Computed values

crystal; case; functional; remark; change in adsorption energy from the clean surface (positive if weaker) [eV]
CH3O adsorbed on the Ru(0001) surface with 1.9 preadsorbed EtCp ligands per nm²; 1.59 nm² cell; r2SCAN+rVV10//rev-vdW-DF2; "the same calculation in rev-vdW-DF2 missed its lab check on clean surfaces; the clean surface's cell may differ in width"; 0.18